{"compound": "elementary step Cu(dmap)2* → Cu(CH3N(CH3)CH2C(CH3)O)(dmap)* + H* over Al-terminated θ-phase CuAl2(001) carrying 2.7 CH3CH(CH2)CH3 nm⁻²", "system": "1.83 nm² cell, dmap: 1-dimethylamino-2-propoxide", "method": "harmonic transition-state theory on RPBE//rev-vdW-DF2", "remark": "the surface itself rearranges; the layer rearranges into a higher form than its reference, and a lower one may exist; the search may have missed a lower arrangement of the layer; may be too fast, as any rise to the separated fragments isn't counted", "log10(k1/s⁻¹), forward step, T = 200 °C": 0.7, "log10(k1/s⁻¹), forward step, T = 300 °C": 2.9, "log10(k1/s⁻¹), forward step, T = 400 °C": 4.5}
{"compound": "ordered Hf0.5Zr0.5O2", "space_group": "Pc", "system": "Ti_Hf–Al_Zr center, polar orthorhombic phase, Hf and Zr in alternate (001) planes, charge 0, spin 1/2, about C1 symmetry, nucleus: Al with 6 O at 1.92 to 1.98 Å, part of the defect, 1.97 Å from the atom with the most spin", "method": "PBEsol on HSE06 geometries", "remark": "a lower, rearranged state exists", "²⁷Al CQ [MHz]": 3.09, "Voronoi atomic spin population ρ [electrons]": -0.006}
{"compound": "bare Ta(110) slab", "system": "Cl atom (in AlCl2; bonded to Al) of the adsorbed product of the step AlCl3 → AlCl2* + Cl*, adsorbate coverage of 0.81 per nm²", "method": "r2SCAN ΔSCF on r2SCAN+rVV10 geometries", "remark": "not checked against measurements; the product may have lower forms; a charge-transfer final state, so the main line may lie higher", "BE(Cl 2p3/2) + Φ(adsorbate-free surface) − BE(Cl 2p3/2, Cl bonded to Al in AlCl3 gas) [eV]": -2.80, "electronic relaxation part of the work-function-corrected chlorine 2p3/2 XPS shift vs. Cl attached to Al in AlCl3 vapour (Φ of the adsorbate-free surface added) [eV]": -2.22}
{"compound": "SiO2 (amorphous) with 2.1 × 10¹⁴ OSiMe3/cm² and 2.1 × 10¹⁴ OH/cm²", "system": "etch step (*O)3Si(OSi(CH3)3) + HF(g) + NH3(g) → (*O)3SiF + NH3(g) + Si(CH3)3(OH)(g) (HF replacing OSi(CH3)3, with NH3 as the proton's relay), Si site, reactant r(Si-O) = 1.59, 1.61, 1.65, 1.65 Å, rupture of the 1.59 Å bond, A_cell = 1.45 nm²", "method": "rev-vdW-DF2//r2SCAN+rVV10", "remark": "r2SCAN+rVV10 missed its lab check on barriers; one patch of a glass that a learned potential made; one site of one small amorphous model; the saddle covers only part of the step", "activation barrier from an intermediate [eV]": 1.13, "E(TS) − E(separated reactants) [eV]": -0.59, "reverse barrier from an intermediate [eV]": 0.67, "overall Ea (max. rise from any state to a later one, incl. desorption) [eV]": 1.78}